Calculated properties

Measurements on SnSe (Fm-3m) find a = 6.02 Å (cF8). Measurements on SnSe (orthorhombic, Pnma) find a density of 6.18 g/cm³. We ran rev-vdW-DF2 on rock-salt SnSe (Fm-3m) (started as rocksalt) and found that its density is 6.012 g/cm³, its mean distance to the nearest neighbour is 3.011 Å, its lattice constant a is 6.022 Å and its shortest distance from Sn to another atom is 3.011 Å. We ran rVV10 on C10H8Br2I2N2Pd (P-1) and found that its density is 2.895 g/cm³, its mean distance to the nearest neighbour is 1.366 Å, its lattice constant a is 5.587 Å, its lattice constant b is 7.266 Å, its lattice constant c is 9.945 Å and its mean distance from the I site to its first shell of neighbours is 2.678 Å. We ran DFT-r2SCAN on tetragonal Hf4CN (I-4m2, #119) and found that its density is 12.86 g/cm³, its mean distance to the nearest neighbour is 2.235 Å, its lattice constant a is 4.490 Å, its lattice constant c is 9.480 Å and its mean distance from the Hf site to its 3 nearest neighbours is 2.244 Å. When rhombohedral BiTl4Ag4Cs4Sb3 (R3m, #160) is calculated with DFT-PBEsol, the density is 6.970 g/cm³, the mean distance to the nearest neighbour is 3.111 Å, the lattice constant a is 9.583 Å, the lattice constant c is 21.16 Å and the mean distance from the Ag site to its first shell of neighbours is 2.929 Å. When monoclinic ordered Hf0.5Ti1.5Si0.25Ge0.75 (C2, #5) is calculated with DFT-r2SCAN, the density is 7.338 g/cm³, the mean distance to the nearest neighbour is 2.635 Å, the lattice constant a is 8.976 Å, the lattice constant b is 8.805 Å, the lattice constant c is 5.098 Å and the β of the conventional cell is 90.03 °. When Ni2Ge2TeSe (P21) is calculated with DFT-r2SCAN, the density is 7.435 g/cm³, the mean distance to the nearest neighbour is 2.438 Å, the lattice constant a is 5.937 Å, the lattice constant b is 5.946 Å, the lattice constant c is 5.938 Å and the β of the conventional cell is 90.65 °. When orthorhombic Al6Pt5 (Immm, #71) is calculated with DFT-r2SCAN, the density is 11.38 g/cm³, the mean distance to the nearest neighbour is 2.572 Å, the lattice constant a is 4.207 Å, the lattice constant b is 6.259 Å, the lattice constant c is 12.60 Å and the mean distance from the Pt site to its first shell of neighbours is 2.785 Å. We ran DFT-r2SCAN on CaHfN2 (I41/amd) and found that its density is 7.948 g/cm³, its mean distance to the nearest neighbour is 2.220 Å, its lattice constant a is 4.655 Å, its lattice constant c is 9.511 Å and its mean distance from the Hf site to its 6 nearest neighbours is 2.284 Å. When cubic Co4IrTa (F-43m, #216) (under biaxial strain of +0.75% in the (001) plane) is calculated with DFT-PBEsol, the density is 14.09 g/cm³, the mean distance to the nearest neighbour is 2.448 Å, the shortest distance from Co to its first shell of neighbours is 2.314 Å, the longest distance from Co to its first shell of neighbours is 2.355 Å and the strain normal to the (001) plane is -0.682 %. We ran DFT-PBEsol on orthorhombic Ni2PtMo3 (Cmmm, #65) and found that its density is 12.28 g/cm³, its mean distance to the nearest neighbour is 2.603 Å, its lattice constant a is 3.725 Å, its lattice constant b is 11.06 Å, its lattice constant c is 3.940 Å and its mean distance from the Mo site to its 12 nearest neighbours is 2.677 Å. We ran DFT-r2SCAN on MoCu3RuNi3 (Aem2) and found that its density is 9.770 g/cm³, its mean distance to the nearest neighbour is 2.494 Å, its lattice constant a is 8.230 Å, its lattice constant b is 5.108 Å and its lattice constant c is 9.116 Å. When monoclinic Y2Ge2Te7 (C2/m, #12) is calculated with DFT-PBEsol, the density is 5.402 g/cm³, the mean distance to the nearest neighbour is 2.698 Å, the lattice constant a is 10.50 Å, the lattice constant b is 11.08 Å, the lattice constant c is 6.487 Å and the β of the conventional cell is 97.73 °. When monoclinic ordered SrNi2Mg1.5Zn1.5 (P2/m, #10) is calculated with DFT-r2SCAN, the density is 5.141 g/cm³, the mean distance to the nearest neighbour is 2.608 Å, the lattice constant a is 5.583 Å, the lattice constant b is 7.920 Å, the lattice constant c is 5.647 Å and the β of the conventional cell is 118.6 °. When monoclinic Al3SiCP2N (Cm, #8) is calculated with DFT-HSE06, the density is 2.791 g/cm³, the mean distance to the nearest neighbour is 2.047 Å, the lattice constant a is 11.29 Å, the lattice constant b is 6.861 Å, the lattice constant c is 8.262 Å and the β of the conventional cell is 132.9 °. When Lu2Pd3ZnSi4 (P-4m2) is calculated with DFT-PBEsol, the density is 8.644 g/cm³, the mean distance to the nearest neighbour is 2.516 Å, the lattice constant a is 3.908 Å, the lattice constant c is 10.65 Å and the mean distance from the Lu site to its 16 nearest neighbours is 3.156 Å. When tetragonal Al3NiMn2 (P4/mmm, #123) is calculated with DFT-r2SCAN, the density is 5.357 g/cm³, the mean distance to the nearest neighbour is 2.556 Å, the lattice constant a is 2.757 Å, the lattice constant c is 10.17 Å and the mean distance from the Mn site to its 8 nearest neighbours is 2.640 Å.